DFT results

PdPtS<sub>2</sub> (Pmm2), (110)-oriented surface, 12.1 Å film | DFT-PBEsol | conduction band minimum below the vacuum level 5.19 eV
RbGeCl<sub>3</sub> (P2<sub>1</sub>/m), (100)-oriented surface, 16.4 Å film | SCAN | conduction band minimum below the vacuum level 2.01 eV
HfZrS4 (C2/m), sheet, 2 layers | optB88-vdW | conduction band minimum below the vacuum level 5.66 eV
LaNbO4 (I41/a), (001) surface, 5.9 Å film | DFT-PBE | conduction band minimum below the vacuum level 2.62 eV
Zn<sub>2</sub>SSe (P3m1), (11-20)-oriented surface, 7.8 Å film | DFT-PBEsol | conduction band minimum below the vacuum level 3.59 eV
ferroelectric LiTaO<sub>3</sub>, (11-20)-oriented surface, 5.1 Å film | DFT-PBE | conduction band minimum below the vacuum level 2.50 eV
Sb<sub>6</sub>SSe<sub>4</sub>Te<sub>4</sub>, sheet | PBEsol+D3 (remark: doubtful) | conduction band minimum below the vacuum level 4.64 eV
HfSnO<sub>4</sub> (Pnc2), (010)-oriented surface, 9.8 Å film | DFT (LDA) | conduction band minimum below the vacuum level 5.57 eV
tetragonal LiInO<sub>2</sub>, (110)-oriented surface, 9.2 Å film | DFT-PBEsol | conduction band minimum below the vacuum level 3.79 eV
AlN, (11-20)-oriented surface, 9.4 Å film | HSE06@PBE | conduction band minimum below the vacuum level 2.47 eV; vs experiment: AlN (wurtzite, P63mc): electron affinity 1.9 eV (298 K)
AuAsP<sub>2</sub>Se<sub>7</sub> (C2), sheet, 2 layers | DFT-HSE06 (remark: doubtful) | conduction band minimum below the vacuum level 4.04 eV
Al<sub>2</sub>TeSe, sheet | WC (remark: doubtful) | conduction band minimum below the vacuum level 3.73 eV
antifluorite Li<sub>2</sub>Te, (111)-oriented surface, 14.9 Å film | SCAN | conduction band minimum below the vacuum level 1.54 eV
BaGa<sub>2</sub>As<sub>2</sub> (P2<sub>1</sub>/c), (010)-oriented surface, 14.8 Å film | DFT-PBEsol | conduction band minimum below the vacuum level 2.69 eV
WMoTe4 (Cm), sheet, 2 layers | DFT (LDA) (remark: doubtful) | conduction band minimum below the vacuum level 4.09 eV
Au<sub>2</sub>O<sub>3</sub> (Fdd2), (010)-oriented surface, 6.5 Å film | PW91 | conduction band minimum below the vacuum level 6.45 eV
CaHBr (P4/nmm), sheet, 2 layers | r²SCAN+D3(BJ) | conduction band minimum below the vacuum level 2.48 eV
HgZnSeTe (R3m), (11-20) surface, 6.5 Å film | DFT-PBEsol | conduction band minimum below the vacuum level 4.29 eV
CuBiOTe (P4/nmm), (100)-oriented surface, 4.0 Å film | r²SCAN+rVV10 | conduction band minimum below the vacuum level 3.70 eV
InScO<sub>3</sub> (P3m1), (11-20)-oriented surface, 6.7 Å film | DFT-HSE06 | conduction band minimum below the vacuum level 2.83 eV
beta-TaNO, (001)-oriented surface, 7.7 Å film | DFT-PBE | conduction band minimum below the vacuum level 4.84 eV
MgHgSeTe (R3m), (11-20)-oriented surface, 11.1 Å film | DFT-r2SCAN | conduction band minimum below the vacuum level 4.26 eV
cubic BaCl<sub>2</sub>, (111)-oriented surface, 12.8 Å film | DFT (LDA) | conduction band minimum below the vacuum level 2.30 eV
BeHgZnTe<sub>3</sub> (Cm), (010)-oriented surface, 6.4 Å film | PW91 | conduction band minimum below the vacuum level 3.70 eV
Sc<sub>3</sub>InAlN<sub>5</sub> (I4mm), (110)-oriented surface, 4.5 Å film | DFT-PBEsol | conduction band minimum below the vacuum level 3.13 eV
ZrPtSe<sub>2</sub>Te<sub>2</sub>, sheet | rSCAN (remark: doubtful) | conduction band minimum below the vacuum level 4.64 eV
In<sub>4</sub>AlP<sub>3</sub>As<sub>2</sub> (Cm), (010)-oriented surface, 6.2 Å film | HSE06@PBE | conduction band minimum below the vacuum level 4.50 eV
Sn<sub>2</sub>Ge<sub>2</sub>SeS<sub>3</sub>, sheet | DFT-PBEsol (remark: doubtful) | conduction band minimum below the vacuum level 4.12 eV
In<sub>2</sub>AlPSb<sub>2</sub> (Imm2), (010)-oriented surface, 8.8 Å film | DFT-PBE | conduction band minimum below the vacuum level 4.10 eV
rhombohedral GeTe, (11-20)-oriented surface, 10.5 Å film | DFT-HSE06 | conduction band minimum below the vacuum level 4.11 eV; vs experiment: GeTe (R3m): electron affinity 4.2 eV (2e+20 carriers per cm³, from Al-Al2O3-GeTe junction, tunnelling)
Sc<sub>2</sub>Sb<sub>2</sub>SeS<sub>3</sub>Te<sub>2</sub>, sheet | DFT-PBE (remark: doubtful) | conduction band minimum below the vacuum level 4.61 eV
wurtzite BP (P63mc), (10-10) surface, 13.8 Å film | PBE+D3(BJ) | conduction band minimum below the vacuum level 4.46 eV